Computed values

r2SCAN meta-GGA predicts that P4̅m2 InAlP2 with Si at 6.8×10²⁰ cm⁻³ on 3.12% of P sites (non-SOC calculation, ordered alloy host at its undoped r2SCAN lattice constants, periodic neutral impurity array) (remark: not checked against measurements; its carriers are neither clearly free nor bound) has a computed gap between the doped cell's filled and empty bands (at the sampled k-points) of 0.045 eV.

LAK on r2SCAN geometries gives Ge (Fd-3m) with Ti on 0.781% of the Ge sites (3.4×10²⁰ cm⁻³) (periodic array of neutral dopants, at the undoped r2SCAN lattice, no spin-orbit coupling, conduction band edge taken at L) (remark: not checked against measurements; other states lie between the host-like edges) a computed gap between the doped cell's filled and empty bands (at the sampled k-points) of 0.684 eV.